Calculated properties

three-coordinate F in the HfO2 layer of a HfO2 (2 nm)/SiO2 (1.43 nm) gate stack with an interface dipole of −0.2 V was studied in HSE06, where its Eb equals 0.000 eV.